Computed values

hydroxylated bixbyite In2O3(111), with 3.4 bridging OH per nm², after replacing 2.3 OH per nm² by Cl (1.78 nm² cell) was studied in r2SCAN+rVV10 (remark: from a provisional projection), where its mean Cl-In ICOHP (added Cl bonded to 2 In) equals -2.86 eV and its mean Cl-In bond order ICOBI (added Cl bonded to 2 In) equals 0.40.
Within r2SCAN+rVV10, Cl-adsorbed InP(110) (θ = 4.1 Cl/nm², initially adsorbate-free surface) (1.47 nm² cell) (remark: a rebuilt layer, which a real surface needn't reach; from a provisional projection) is found to have a mean Cl-In ICOHP (added Cl bonded to 2 In) of -3.62 eV and a mean Cl-In bond order ICOBI (added Cl bonded to 2 In) of 0.52.